Computed values

gaseous SnCl2I, name: dichloroiodotin by ωB97M-V//ωB97X-D3(BJ) -> tin 5s content of the orbital vacated by vertical electron removal 24 %, chlorine 3p content of the orbital vacated by vertical electron removal 24 %, tin 5p content of the orbital vacated by vertical electron removal 24 %, iodine 5p content of the orbital vacated by vertical electron removal 24 %, r_rms (ionized orbital, vertical ionization) 2.3 angstrom